Crystal	Symmetry	Case	Functional	Result
Ruddlesden–Popper Zr2Ba3O7	-	(001) face	r2SCAN+rVV10	specific surface energy 0.73 J m⁻²
Y3Sb2Se	Immm, orthorhombic	-	r2SCAN+rVV10	bulk modulus 71 GPa
Sc5GeTe4	I4/m, tetragonal	-	r2SCAN+rVV10	modulus of elasticity in shear 39 GPa; Young's modulus 99 GPa
SnIrSe	Pbca	-	HSE06	theoretical direct band gap 1.24 eV; theoretical band gap with SOC 1.20 eV
Cd2Sn2As3P	C2	(001) surface	r2SCAN+rVV10	specific surface energy 0.72 J m⁻²
Zr2N	P42/mnm, tetragonal	-	r2SCAN+rVV10	heat of formation -1.43 eV per atom
CaSbF5	Cmcm, orthorhombic	-	r2SCAN+rVV10	net magnetization 0.00 μB per atom
SnIn2O5	Pnnm, orthorhombic	-	r2SCAN, without spin-orbit coupling, over all directions	electron effective mass 0.26 m₀